{"compound": "B20 PdGa", "method": "r²SCAN", "electrical resistivity at 300 K [μΩ·cm]": 14.5}